Computed values

Within RPBE, lateral In diffusion within the coincidence-lattice interface of Cu(111) on Ti-terminated TiN(111) (4:3 lattice match, 30° rotation, strains of -2.4% and -2.4% in TiN) (remark: the same calculation in r2SCAN missed its lab check; an idealized interface) is found to have a migration energy of the In–vacancy pair on Cu sites along [1̄01] of 0.63 eV.